Relaxed structures from a DFT study of Al(N(CH3)2)Cp adsorbed on Al/Cu-terminated θ-CuAl2(101)

They can include metastable forms and reference structures, such as a clean host or a free molecule. Learned potentials proposed many of the starting structures, and made any amorphous part.

A slab (Al49C7Cu24H11N), relaxed in rev-vdW-DF2 with the first 30 atoms held:
92
Lattice="12.0884 0 0 -3.0221 11.6434 0 0 0 25" pbc="T T F"
Al 3.979 2.763 6
Al 10.023 2.763 6
Al 0.957 6.644 6
Al 7.001 6.644 6
Al -2.065 10.525 6
Al 3.979 10.525 6
Cu 0 1.254 6.348
Cu 6.044 1.254 6.348
Cu 3.022 5.135 6.348
Cu 9.066 5.135 6.348
Cu 0 9.016 6.348
Cu 6.044 9.016 6.348
Al 0.957 3.626 6.696
Al 7.001 3.626 6.696
Al 3.979 7.507 6.696
Al 10.023 7.507 6.696
Al 0.957 11.388 6.696
Al 7.001 11.388 6.696
Al 2.065 1.235 7.896
Al 8.11 1.235 7.896
Al -0.957 5.116 7.896
Al 5.088 5.116 7.896
Al 2.065 8.997 7.896
Al 8.11 8.997 7.896
Cu 3.022 3.607 8.244
Cu 9.066 3.607 8.244
Cu 0 7.488 8.244
Cu 6.044 7.488 8.244
Cu 3.022 11.369 8.244
Cu 9.066 11.369 8.244
Al 5.073 2.077 8.583
Al 11.124 2.085 8.581
Al 2.055 5.96 8.608
Al 8.091 5.971 8.587
Al -0.973 9.843 8.589
Al 5.069 9.848 8.584
Al 7.016 3.571 9.732
Al 3.988 7.474 9.74
Al 7.019 11.316 9.747
Al 0.966 3.566 9.76
Al 10.035 7.451 9.754
Al 0.964 11.327 9.758
Cu 3.003 2.041 10.145
Cu 9.071 2.029 10.131
Cu -0.012 5.921 10.143
Cu 2.993 9.801 10.127
Cu 9.056 9.795 10.141
Cu 6.01 5.933 10.163
Al 7.019 0.446 10.484
Al 0.967 0.481 10.507
Al 3.981 4.374 10.534
Al 10.027 4.378 10.512
Al 0.953 8.263 10.491
Al 7.004 8.253 10.512
Al 5.038 1.946 11.6
Al 11.09 1.991 11.639
Al 8.074 5.891 11.625
Al 5.02 9.734 11.65
Al 2.024 5.899 11.651
Al -1.01 9.75 11.666
Cu 3.037 0.416 12.039
Cu 9.088 0.395 12.01
Cu 6.096 4.245 11.972
Cu 0.021 4.309 12.037
Cu 3.019 8.2 11.999
Cu 9.078 8.184 12.047
Al 7.693 2.438 12.266
Al 1.652 2.504 12.338
Al -1.327 6.428 12.328
Al 1.657 10.268 12.343
Al 7.716 10.28 12.324
Al 4.692 6.452 12.364
Al 6.51 4.953 14.14
N 5.186 6.398 14.334
H 6.611 7.981 14.319
H 4.947 8.483 14.737
H 9.888 4.56 14.79
H 3.621 5.01 14.755
H 9.016 2.029 14.924
C 5.698 7.683 14.861
H 3.171 6.725 14.965
C 3.984 5.992 15.102
C 8.939 4.233 15.213
C 8.473 2.906 15.268
C 7.941 5.09 15.75
C 7.182 2.905 15.837
H 5.934 7.591 15.936
H 6.543 2.035 15.979
H 8.071 6.141 16.008
C 6.826 4.24 16.154
H 4.216 5.925 16.179
H 5.979 4.55 16.765

A slab (Al49C7Cu24H11N), relaxed in rev-vdW-DF2 with the first 30 atoms held:
92
Lattice="12.0884 0 0 -3.0221 11.6434 0 0 0 25" pbc="T T F"
Al 3.979 2.763 6
Al 10.023 2.763 6
Al 0.957 6.644 6
Al 7.001 6.644 6
Al -2.065 10.525 6
Al 3.979 10.525 6
Cu 0 1.254 6.348
Cu 6.044 1.254 6.348
Cu 3.022 5.135 6.348
Cu 9.066 5.135 6.348
Cu 0 9.016 6.348
Cu 6.044 9.016 6.348
Al 0.957 3.626 6.696
Al 7.001 3.626 6.696
Al 3.979 7.507 6.696
Al 10.023 7.507 6.696
Al 0.957 11.388 6.696
Al 7.001 11.388 6.696
Al 2.065 1.235 7.896
Al 8.11 1.235 7.896
Al -0.957 5.116 7.896
Al 5.088 5.116 7.896
Al 2.065 8.997 7.896
Al 8.11 8.997 7.896
Cu 3.022 3.607 8.244
Cu 9.066 3.607 8.244
Cu 0 7.488 8.244
Cu 6.044 7.488 8.244
Cu 3.022 11.369 8.244
Cu 9.066 11.369 8.244
Al 5.088 2.085 8.609
Al 11.098 2.077 8.586
Al 2.03 5.958 8.576
Al 8.102 5.976 8.578
Al -0.972 9.844 8.591
Al 5.054 9.839 8.567
Al 0.962 3.564 9.748
Al 3.969 7.462 9.713
Al 7.02 11.299 9.701
Al 7.007 3.619 9.753
Al 10.044 7.446 9.762
Al 0.972 11.32 9.769
Cu 3.002 2.04 10.142
Cu -0.016 5.917 10.143
Cu 6.02 5.936 10.128
Cu 9.058 9.788 10.14
Cu 9.033 2.053 10.182
Cu 2.999 9.79 10.151
Al 6.999 0.443 10.508
Al 0.993 0.461 10.498
Al 3.962 4.393 10.479
Al 10.023 4.382 10.504
Al 0.955 8.248 10.505
Al 7.015 8.236 10.512
Al 5.019 2.017 11.616
Al 11.116 1.969 11.568
Al 1.996 5.873 11.653
Al 8.052 5.874 11.656
Al 5.036 9.702 11.65
Al -1.007 9.751 11.663
Cu 9.115 0.338 11.924
Cu 3.053 0.424 12.042
Cu 0.014 4.289 12.027
Cu 6.014 4.357 12.024
Cu 3.017 8.18 12.043
Cu 9.095 8.172 12.035
Al 7.652 2.475 12.244
Al 1.657 2.501 12.337
Al -1.355 6.382 12.338
Al 4.648 6.411 12.264
Al 7.719 10.241 12.334
Al 1.641 10.252 12.352
H 9.827 3.575 14.13
N 7.872 2.73 14.201
Al 6.915 4.516 14.199
H 9.787 1.833 14.519
H 6.088 1.644 14.635
H 7.289 7.691 14.64
H 7.588 0.681 14.75
C 9.272 2.796 14.677
C 7.144 1.672 14.946
C 6.992 6.81 15.207
H 4.769 6.915 15.183
C 5.678 6.399 15.487
C 7.89 5.821 15.71
H 8.977 5.874 15.697
H 9.303 3.031 15.756
H 7.188 1.863 16.032
C 5.729 5.146 16.155
C 7.1 4.806 16.344
H 4.877 4.564 16.5
H 7.478 3.949 16.897

A slab (Al49C7Cu24H11N), relaxed in rev-vdW-DF2 with the first 30 atoms held:
92
Lattice="12.0884 0 0 -3.0221 11.6434 0 0 0 25" pbc="T T F"
Al 3.979 2.763 6
Al 10.023 2.763 6
Al 0.957 6.644 6
Al 7.001 6.644 6
Al -2.065 10.525 6
Al 3.979 10.525 6
Cu 0 1.254 6.348
Cu 6.044 1.254 6.348
Cu 3.022 5.135 6.348
Cu 9.066 5.135 6.348
Cu 0 9.016 6.348
Cu 6.044 9.016 6.348
Al 0.957 3.626 6.696
Al 7.001 3.626 6.696
Al 3.979 7.507 6.696
Al 10.023 7.507 6.696
Al 0.957 11.388 6.696
Al 7.001 11.388 6.696
Al 2.065 1.235 7.896
Al 8.11 1.235 7.896
Al -0.957 5.116 7.896
Al 5.088 5.116 7.896
Al 2.065 8.997 7.896
Al 8.11 8.997 7.896
Cu 3.022 3.607 8.244
Cu 9.066 3.607 8.244
Cu 0 7.488 8.244
Cu 6.044 7.488 8.244
Cu 3.022 11.369 8.244
Cu 9.066 11.369 8.244
Al 5.089 2.085 8.609
Al 11.098 2.077 8.585
Al 2.029 5.958 8.575
Al 8.102 5.976 8.578
Al -0.971 9.844 8.591
Al 5.054 9.838 8.567
Al 0.962 3.563 9.748
Al 3.969 7.461 9.713
Al 7.02 11.298 9.7
Al 7.008 3.619 9.754
Al 10.045 7.446 9.762
Al 0.972 11.32 9.769
Cu 3.002 2.04 10.142
Cu -0.016 5.917 10.143
Cu 6.021 5.935 10.129
Cu 9.059 9.788 10.139
Cu 9.033 2.052 10.182
Cu 2.999 9.79 10.151
Al 6.999 0.441 10.507
Al 0.994 0.461 10.498
Al 3.964 4.392 10.48
Al 10.023 4.381 10.504
Al 0.955 8.248 10.505
Al 7.016 8.234 10.512
Al 5.018 2.018 11.617
Al 11.117 1.968 11.565
Al 5.037 9.7 11.649
Al 1.996 5.872 11.652
Al 8.053 5.873 11.657
Al -1.007 9.751 11.663
Cu 9.115 0.336 11.921
Cu 3.053 0.424 12.042
Cu 0.014 4.288 12.027
Cu 6.018 4.358 12.03
Cu 3.015 8.18 12.043
Cu 9.096 8.171 12.034
Al 7.648 2.47 12.243
Al 1.656 2.5 12.337
Al -1.355 6.38 12.338
Al 4.646 6.411 12.262
Al 7.719 10.239 12.334
Al 1.641 10.252 12.352
H 9.843 3.517 14.136
N 7.87 2.715 14.2
Al 6.941 4.519 14.204
H 9.764 1.772 14.505
H 6.061 1.667 14.627
H 7.318 7.666 14.622
H 7.54 0.671 14.743
C 9.271 2.745 14.675
C 7.117 1.671 14.941
H 4.821 6.847 15.2
C 7.046 6.785 15.201
C 5.743 6.352 15.499
C 7.968 5.815 15.702
H 9.053 5.883 15.665
H 9.31 2.966 15.756
H 7.162 1.859 16.027
C 5.825 5.104 16.178
C 7.205 4.795 16.355
H 4.988 4.512 16.542
H 7.605 3.944 16.901

A slab (Al49C7Cu24H11N), relaxed in rev-vdW-DF2 with the first 30 atoms held:
92
Lattice="12.0884 0 0 -3.0221 11.6434 0 0 0 25" pbc="T T F"
Al 3.979 2.763 6
Al 10.023 2.763 6
Al 0.957 6.644 6
Al 7.001 6.644 6
Al -2.065 10.525 6
Al 3.979 10.525 6
Cu 0 1.254 6.348
Cu 6.044 1.254 6.348
Cu 3.022 5.135 6.348
Cu 9.066 5.135 6.348
Cu 0 9.016 6.348
Cu 6.044 9.016 6.348
Al 0.957 3.626 6.696
Al 7.001 3.626 6.696
Al 3.979 7.507 6.696
Al 10.023 7.507 6.696
Al 0.957 11.388 6.696
Al 7.001 11.388 6.696
Al 2.065 1.235 7.896
Al 8.11 1.235 7.896
Al -0.957 5.116 7.896
Al 5.088 5.116 7.896
Al 2.065 8.997 7.896
Al 8.11 8.997 7.896
Cu 3.022 3.607 8.244
Cu 9.066 3.607 8.244
Cu 0 7.488 8.244
Cu 6.044 7.488 8.244
Cu 3.022 11.369 8.244
Cu 9.066 11.369 8.244
Al 5.054 2.076 8.567
Al 11.116 2.081 8.591
Al 2.066 5.966 8.608
Al 8.076 5.958 8.585
Al -0.993 9.839 8.575
Al 5.08 9.857 8.579
Al 7.021 3.535 9.699
Al 10.028 7.444 9.748
Al 0.947 11.343 9.712
Al 0.972 3.558 9.769
Al 3.985 7.5 9.753
Al 7.022 11.327 9.763
Cu 9.059 2.025 10.141
Cu -0.02 5.92 10.142
Cu 2.999 9.816 10.129
Cu 9.05 9.798 10.143
Cu 2.998 2.027 10.151
Cu 6.012 5.933 10.181
Al 0.955 0.485 10.505
Al 7.017 0.471 10.512
Al 3.978 4.322 10.508
Al 10.061 4.341 10.498
Al 0.942 8.273 10.48
Al 7 8.262 10.504
Al 5.036 1.937 11.649
Al 8.095 5.849 11.564
Al 1.996 5.898 11.617
Al 11.081 1.987 11.663
Al -1.025 9.753 11.652
Al 5.03 9.753 11.661
Cu 6.094 4.216 11.92
Cu 3.015 0.417 12.043
Cu 9.095 0.407 12.038
Cu 0.031 4.304 12.043
Cu 2.995 8.237 12.028
Cu 9.081 8.169 12.026
Al 4.63 6.353 12.24
Al 7.717 2.474 12.337
Al -1.366 6.38 12.337
Al 1.626 10.294 12.259
Al 7.712 10.262 12.338
Al 1.64 2.489 12.352
H 6.805 7.443 14.127
N 4.852 6.592 14.198
Al 3.89 8.377 14.212
H 6.772 5.696 14.494
H 3.073 5.494 14.626
H 4.578 4.537 14.732
C 6.254 6.656 14.668
H 4.2 11.524 14.665
C 4.13 5.525 14.936
C 3.94 10.632 15.233
H 1.714 10.65 15.212
C 2.643 10.171 15.515
H 6.291 6.876 15.749
C 4.876 9.675 15.732
H 5.96 9.765 15.706
H 4.175 5.708 16.023
C 2.743 8.918 16.181
C 4.127 8.633 16.368
H 1.915 8.306 16.531
H 4.54 7.785 16.908

A slab (Al49C7Cu24H11N), relaxed in rev-vdW-DF2 with the first 30 atoms held:
92
Lattice="12.0884 0 0 -3.0221 11.6434 0 0 0 25" pbc="T T F"
Al 3.979 2.763 6
Al 10.023 2.763 6
Al 0.957 6.644 6
Al 7.001 6.644 6
Al -2.065 10.525 6
Al 3.979 10.525 6
Cu 0 1.254 6.348
Cu 6.044 1.254 6.348
Cu 3.022 5.135 6.348
Cu 9.066 5.135 6.348
Cu 0 9.016 6.348
Cu 6.044 9.016 6.348
Al 0.957 3.626 6.696
Al 7.001 3.626 6.696
Al 3.979 7.507 6.696
Al 10.023 7.507 6.696
Al 0.957 11.388 6.696
Al 7.001 11.388 6.696
Al 2.065 1.235 7.896
Al 8.11 1.235 7.896
Al -0.957 5.116 7.896
Al 5.088 5.116 7.896
Al 2.065 8.997 7.896
Al 8.11 8.997 7.896
Cu 3.022 3.607 8.244
Cu 9.066 3.607 8.244
Cu 0 7.488 8.244
Cu 6.044 7.488 8.244
Cu 3.022 11.369 8.244
Cu 9.066 11.369 8.244
Al 5.085 2.082 8.607
Al 11.1 2.077 8.588
Al 2.032 5.958 8.58
Al 8.103 5.978 8.577
Al -0.971 9.845 8.591
Al 5.055 9.837 8.567
Al 0.961 3.564 9.75
Al 7.007 3.617 9.743
Al 3.974 7.461 9.723
Al 7.02 11.3 9.703
Al 10.046 7.445 9.763
Al 0.972 11.318 9.769
Cu 3 2.039 10.141
Cu -0.014 5.917 10.145
Cu 6.018 5.94 10.124
Cu 9.059 9.788 10.139
Cu 9.035 2.053 10.181
Cu 3 9.788 10.15
Al 7.001 0.441 10.506
Al 0.991 0.462 10.5
Al 3.953 4.401 10.477
Al 10.027 4.381 10.502
Al 0.961 8.245 10.506
Al 7.014 8.236 10.514
Al 5.019 2.011 11.607
Al 11.115 1.97 11.577
Al 8.051 5.876 11.647
Al 5.037 9.706 11.648
Al 1.999 5.874 11.664
Al -1.004 9.75 11.662
Cu 9.115 0.342 11.929
Cu 3.054 0.422 12.042
Cu 0.015 4.289 12.029
Cu 6.006 4.347 11.992
Cu 3.028 8.175 12.044
Cu 9.097 8.173 12.033
Al 7.655 2.465 12.249
Al 1.659 2.502 12.337
Al -1.358 6.378 12.343
Al 4.663 6.402 12.303
Al 7.719 10.243 12.334
Al 1.643 10.247 12.352
Al 6.882 4.489 14.14
N 7.849 2.741 14.218
H 9.801 3.6 14.18
H 6.062 1.653 14.644
H 9.765 1.858 14.57
C 9.241 2.819 14.719
H 7.565 0.695 14.776
H 7.738 7.698 14.799
C 7.116 1.686 14.963
H 5.062 7.725 15.018
C 7.123 6.921 15.251
C 5.721 6.928 15.359
H 9.248 3.054 15.798
C 7.614 5.692 15.771
C 5.307 5.712 15.939
H 7.152 1.884 16.048
H 8.657 5.455 15.977
H 4.279 5.401 16.113
C 6.457 4.925 16.212
H 6.486 4.012 16.805
